## 19H-SiC (P3m1)
GFN1-xTB (tight binding) results
theoretical direct gap Eg,dir: 3.055 eV
measured: SiC (3C, F-43m): smallest direct gap 6.0 eV (298 K)

## CaSr2O3 (#164), under biaxial strain of +1.2% in the (0001) plane
PBE results
elastic strain energy: 2.516 meV atom⁻¹
direction-averaged in-plane stress σip (positive for tension): 2.175 GPa